First-principles data

Crystal & Symmetry & System & Method & Remark & Result \\
\hline
ordered TiMnIrGa$_{0.5}$Al$_{0.5}$ & P$\bar{4}$m2 & - & DFT (PBEsol) & - & enthalpy of formation -0.65 eV atom⁻¹ \\
TaSi$_3$CGe$_3$ & P3m1 & - & GFN1-xTB (tight binding) & without LO-TO splitting & highest phonon wavenumber at q = 0 (without LO–TO splitting) 765 cm^-1 \\
HfMn$_4$Zn & F$\bar{4}$3m & - & SOGGA & - & mean atomic volume 12.5 A^3/atom \\
C2H4O2SSe & Pc & at 3 GPa & TM & - & computed minimum direct band gap 3.245 eV \\